Calculated properties

* AlAs (space group #216), lattice As atom given an initial recoil energy, one simulation of a primary knock-on atom with 4 bonds to aluminum, 0 K cell of 144 atoms, launched with 13.1 eV roughly 3° off [100] and 52° from head-on toward a bonded neighbor, launch line passing 1.9 Å from the aluminum atom 4.3 Å ahead: HSE06 on r2SCAN geometries (remark: not checked against measurements) excess potential energy ΔE_pot over the pristine lattice at the trajectory's highest-energy snapshot 11.25 eV
* diamond cubic Si (space group Fd-3m), N on Si's site next to Sn on Si's site, net spin 1 μB at charge 0 and 0 μB at charge -1: DD-r2SCAN + one-dimensional multiphonon theory with HSE06 coupling (remark: from an extrapolated curve; other routes probably dominate; such values missed their lab check badly, and real capture can be far faster) direct non-radiative multiphonon capture cross-section for holes at 300 K, defect initially in charge state -1 1.7e-19 cm²
* hydrated HF and H3O⁺ cleaving the Ge-Ge bond of GeH(GeH3)2-GeH3, a cluster model of Ge, dissociative (D) path, 3 added explicit waters, 1 M preassembled etchant: LC-ωPBE-D3(BJ)/SMD//B3LYP-D4 (remark: this method missed its lab check) Gibbs energy of the first transition state relative to the separated reactants (Ge-Ge breaks and 2 H transfers, 25 °C) 175.2 kJ/mol, ΔG(separated reactants → intermediate) for bond cleavage without replacement at 25 °C 131.4 kJ/mol, free energy of the product complex with respect to the isolated reactants at 25 °C 37.6 kJ/mol
* In2O3(111) (bixbyite, hydroxylated, bridging OH: 3.4 nm⁻²), surface In atom (bonded to 5 O; 1.5 Å below the adsorbate-free surface's top heavy atom) beside the adsorbed product of the step O-ZnEt* + H2O → O-Zn(OH)* + C2H6 (earlier: ZnEt2 binds at O-H and loses Et as C2H6), coverage = 0.56/nm2: PBEsol ΔSCF on r2SCAN+rVV10 geometries (remark: its lab check passed, but had no case like this; its calibration, in a metal, may not carry over; the product may have lower forms) BE(In 3d5/2) relative to E_vac of the surface prior to adsorption (single-line experimental calibration) 448.69 eV
* amorphous In-Ga-Zn oxide (In:Ga:Zn = 2:1:3), O atom (of a hydroxyl; neighbours In at 2.12 Å (which has 4 O), In at 2.32 Å (5 O), In at 2.60 Å (6 O); H at 0.973 Å; 0.97 Å from the defect) at interstitial H (charge +1; as a hydroxyl; nearest metals In at 2.5 Å, In at 2.7 Å, In at 2.8 Å, Zn at 2.9 Å and Zn at 3.1 Å): LAK on r2SCAN geometries (remark: such values missed their lab check; a learned potential made the glass) ¹⁷O NMR quadrupolar coupling parameter C_Q -6.10 MHz, quadrupole asymmetry parameter η 0.67
* an O vacancy near the interface of Al2O3 on Al0.25Ga0.75N(0001), 1.7 Å into the amorphous Al2O3 from interface 2, the N face, (000-1), of Al0.25Ga0.75N against Al2O3, total charge +1, reaction: H in the O vacancy → the vacancy + H on a nearby anion: HSE06 (remark: one path at one site in one model; a higher saddle may be missing; the products have a lower arrangement; not checked against measurements) E_TS − E_FS 0.67 eV
* a-In–Ga–Zn–O with cation ratio In:Ga:Zn = 2:3:1, 24 In atoms, defect-free quenched configuration #8: r2SCAN (remark: not checked against measurements; a learned potential made the glass) σ of the initial-state In 1s CLS over atoms 0.31 eV, minimum initial-state In 1s binding energy shift relative to the mean -0.86 eV, largest upward shift of the In 1s core-level binding energy from its site-averaged value (initial-state model) 0.66 eV
* non-crystalline In-Zn oxide of metal composition In:Zn = 1:1, O atom (bonded to 3 In and 1 Zn; 3.03 Å from the defect) at an O vacancy holding two H (charge +2; as one H on metal and a hydroxyl; the missing O was bonded to 3 In; nearest metals In at 1.9 Å, In at 2.3 Å, In at 2.7 Å, Zn at 3.3 Å and Zn at 3.4 Å): LAK on r2SCAN geometries (remark: such values missed their lab check; a learned potential made the glass; includes a lasting rearrangement of the glass) ¹⁷O NMR quadrupolar coupling parameter C_Q 1.46 MHz
* Fe (space group #229), under (123)[-1-11] shear, all other stress components relaxed: PBEsol modulus of rigidity at low strain 90 GPa
* o-ZrO2 (Pca2₁, polar), (011) thin film, -2% epitaxial strain, lowest unconstrained path found for ferroelectric switching of 32 f.u.: r2SCAN (remark: not checked against measurements; the path passes a structure below both polar states) energy barrier for polarization reversal 20.8 meV per formula unit
* unsupported 5-cation-layer Hf0.5Zr0.5O2 (111) slab cleaved from the centrosymmetric orthorhombic Pbcn phase, orientation given for a 4.9 Å × 5.7 Å × 5.2 Å cell, alternating hafnium and zirconium planes, biaxial strain ε = -1.5%, bare surfaces: one-shot HSE06 on r2SCAN+rVV10 orbitals and geometries (remark: not checked against measurements; it may have no barrier to the lower form; only metastable; the k-mesh can miss a band edge) depth of the bulk conduction band minimum below the vacuum level of the positive polar face 1.97 eV, electron affinity (EA) based on the bulk conduction band edge, on the face with negative polarisation charge 1.86 eV
* clean GaAs(110), strained by +3.0% in its plane, neutral Si atom on Ga's site, 1.44 nm² cell: r2SCAN+rVV10 top-layer Si Bader charge 0.73 e, second-layer Si Bader charge 1.04 e, atoms-in-molecules charge of Si, fourth atomic layer 1.03 e, net atomic charge of Si from Bader analysis, sixth layer 0.85 e
* AlN, Mo(Al), total magnetization (μB): 4 for q = -1, 5 for q = -2: DD-r2SCAN (remark: such values missed their lab check) Franck–Condon energy E_FC in final charge state -1, from the ground-state geometry of initial charge state -2 0.97 eV, HR factor, q = -1, starting at the q = -2 geometry 34, 1D effective phonon energy ħΩ, charge -1, -1/-2 CCD 24 meV, Franck–Condon energy E_FC in final charge state -2, from the ground-state geometry of initial charge state -1 0.96 eV, HR factor, q = -2, starting at the q = -1 geometry 32, 1D effective phonon energy ħΩ, charge -2, -1/-2 CCD 25 meV
* reaction Ni(dmap)2* → Ni(CH3N(CH3)CHCH(CH3)O)(dmap)* + H* on Ni/Si-terminated NiSi(111) precovered with 2.6 N(CH3)2 per nm², 1.54 nm² cell, dmap: 1-dimethylamino-2-propoxide: optB88-vdW//rev-vdW-DF2 (remark: the same calculation in rev-vdW-DF2 missed its lab check on clean surfaces' barriers; the layer rearranges into a higher form than its reference, and a lower one may exist; the clean surface was searched harder than the layer) TS energy shift, covered minus clean surface, gas-referenced 1.83 eV
* the reaction RhCl(CO)2* → RhCl(CO)* + CO* on Rh(211) precovered with 5.6 Cl per nm², 1.07 nm² cell: harmonic transition-state theory on rev-vdW-DF2 (remark: this method missed its lab check on clean surfaces' barriers; the layer rearranges into a higher form than its reference, and a lower one may exist; may be too fast, as any rise to the separated fragments isn't counted) log10 of the forward rate coefficient in s⁻¹ at 200 °C 8.6, log10 of the forward rate coefficient in s⁻¹ at 300 °C 9.3, log10 of the forward rate coefficient in s⁻¹ at 400 °C 9.8
* the reaction Ir(CH2CHCH2)3* → Ir(CH2CHCH2)2(CH2CCH2)* + H* on Ir(211) precovered with 7.7 CO per nm², 1.82 nm² cell: harmonic transition-state theory on RPBE//rev-vdW-DF2 (remark: any barrier to entering the layer is left out; may be too fast, as any rise to the separated fragments isn't counted) log10 of the reactive sticking coefficient at 300 °C, neglecting site blocking by the layer -29.9
* a single Ti adatom at a B step (with a triangular microfacet) of Ru(0001): PBEsol (remark: the same calculation in r2SCAN+rVV10 missed its lab check on metal adatoms) E_ad at the lower side of the step edge (isolated-atom reference, negative = stable) -7.105 eV
* amorphous SiO2 with 4.1 Si-CH3 per nm², N atom (in NH; bonded to H, and to C and Si of the surface) of reacted atomic N (turned into CH3N (with CH3 from the slab, on Si)), coverage 0.69 per nm²: r2SCAN on r2SCAN+rVV10 geometries (remark: one small patch, and a learned potential made the glass; other products may be lower) ground-state q_Bader(N) -1.62 e, QTAIM charge of N in the presence of the core hole, including the hole's charge -1.39 e, ground-state local spin moment of N 0.11 μB, local spin moment m_s(N) with the core hole present 0.06 μB, Bader electron gain ΔN of the adsorbate in response to core ionization (overestimates the transferred charge) 0.49
* reaction AlH3(N(CH3)3)* → AlH3* + N(CH3)3* on Mo(110) precovered with 2.3 acac per nm², 1.75 nm² cell, acac: acetylacetonate: r2SCAN+rVV10//rev-vdW-DF2 (remark: the same calculation in rev-vdW-DF2 missed its lab check on clean surfaces' barriers; the layer has a lower arrangement that the search missed; only an estimate, as no saddle converged) transition-state energy referenced to the vapor-phase reactant -1.94 eV
* GaAs, Zr(Ga), charge 0, spin 1/2, about D2 symmetry, nucleus: Zr with 4 As at 2.61 Å, part of the defect and with the most spin: HSE06 (remark: hardly checked against measurements for such a metal; much of the isotropic part may be the PAW potential's error; the isotropic part is numerically unsure by about 3 MHz; the orbital term is left out, and may be large; the isotropic part lacks core polarization) isotropic hyperfine parameter a for zirconium-91 52.6 MHz
* polar orthorhombic (Pca21) Hf0.5Zr0.5O2 with Sc on 12.5% of the cation sites and compensating vacancies on 3.12% of the O sites, (111) film at 0% biaxial strain, one quasi-random Hf14Zr14Sc4O62 cell, uniform polarization reversal with oxygen crossing the cation planes, through Pbcm: PBEsol (remark: the same calculation in r2SCAN+rVV10 missed its lab check; real films switch at far lower fields) theoretical intrinsic coercivity from the steepest slope of the polarization-reversal path, forward 19.9 MV/cm, intrinsic coercive field from the maximum slope of the switching path, backward 18.1 MV/cm
* the reaction SiH3Cl* → SiH3* + Cl* on Si-terminated CoSi2(111) precovered with 5.4 Co per nm², 1.12 nm² cell: optB88-vdW//rev-vdW-DF2 (remark: not checked against measurements; an adsorbed state may be short-lived; it may split as it lands) reaction energy with each species adsorbed separately -0.36 eV
* gaseous CH3Si(CH3)2SiF2CH3: ωB97X-D3(BJ) permanent dipole moment 2.66 D
* reaction 5 MoO2Cl2(g) + 31/2 SiH3N(CH3)2(g) → Mo5Si3(s) + 5/2 SiCl4(g) + 31/2 CH3NCH2(g) + 10 SiO(g) + 31 H2(g): ωB97M(2) with measured sublimation enthalpies and rev-vdW-DF2's formation energy of the solid (remark: the same calculation in ωB97M-V missed its lab check) ΔH_rxn(298 K) 21.75 eV
* h-BN (space group #194), N(B), at the measured lattice, charge +1, spin 1/2, about D3h symmetry, nucleus: N with 3 N at 1.38 Å, part of the defect and with the most spin: PBEsol on HSE06 geometries ¹⁴N isotropic hyperfine coupling constant 18.6 MHz, axial part b of the ¹⁴N hyperfine interaction (A∥ = a_iso + 2b) 27.4 MHz, ¹⁴N nuclear quadrupole coupling constant -6.16 MHz, spin density integrated over the atom's Voronoi cell 0.395 electrons
* amorphous In-Ga-Zn oxide (In:Ga:Zn = 2:1:2), Zn atom (bonded to 4 O; 2.40 Å from the defect) at interstitial H (charge -1; as a hydroxyl; nearest metals Zn at 2.3 Å, Zn at 2.4 Å, In at 2.4 Å, Zn at 2.5 Å and Ga at 3.3 Å): HSE06 on r2SCAN geometries (remark: such values missed their lab check; a learned potential made the glass; it may ionize in a larger cell; metals trap two of the electrons, and in HSE06 such forms are almost never as stable as charge +1) C_Q (e²qQ/h) of ⁶⁷Zn -17.4 MHz
* SiH3SiHSiH3 on Co/Si-terminated CoSi(100) with 3.2 Me-amd nm⁻² preadsorbed, 1.56 nm² cell, Me-amd: N,N'-dimethylacetamidinate: rev-vdW-DF2 (remark: the layer has a lower arrangement that the search missed) total net Bader charge summed over the adsorbate atoms -0.34 e, change in work function due to adsorption 0.40 eV, top harmonic vibrational frequency of the adsorbed species 2180 cm⁻¹
* solid Pt(C8H8NO)2 (C8H8NO has SMILES CC([O-])=Cc1ccccn1), molecular crystal, SG P21/c, 2 f.u./primitive cell, hypothetical packing modeled on the Pd analog: r2SCAN+rVV10//rev-vdW-DF2 (remark: the same calculation in rev-vdW-DF2 missed its lab check on differences between like compounds) static sublimation energy without vibrational contributions 161.0 kJ/mol, molar sublimation enthalpy Δ_subH_m(298 K) 157.2 kJ/mol
* Zn_2 on F-terminated TiN(111), F filling every site of the next N layer, most stable configuration found, no reaction with the surface: r2SCAN+rVV10 (remark: this method missed its lab check; an idealized termination) E_b/n relative to isolated adatoms (positive = attractive) 0.05 eV, binding energy of one atom to the rest of the adsorbed cluster, relative to an isolated adatom (positive if bound) 0.10 eV, excess energy per atom relative to the bulk metal 1.52 eV, cohesive energy per atom of the adsorbed cluster, including its bonding to the surface, vs. free atoms (positive = bound) 0.17 eV
* interstitial H near the a-La2O3/a-SiO2 interface, 1.6 Å from interface 2 in a-La2O3, coordinated by 1 La and 1 O in the +1 charge state and by 3 La in the -1 charge state: r2SCAN (remark: one site in one model; the H stays a proton, with its electrons on the stack's own atoms; the same calculation in HSE06 missed its lab check) U_eff (q = 0) -2.62 eV
* non-crystalline Ga-Zn oxide of metal composition Ga:Zn = 1:1, O atom (bonded to 2 Ga and 1 Zn at 1.81 to 2.00 Å), defect-free quenched configuration #4: LAK on r2SCAN geometries (remark: such values missed their lab check; a learned potential made the glass) ¹⁷O NMR quadrupolar coupling parameter C_Q 4.84 MHz
* single Si adatom on bare W-terminated WC(0001): r2SCAN+rVV10 (remark: not checked against measurements) E_ad, free-atom reference (negative for exothermic adsorption) -5.150 eV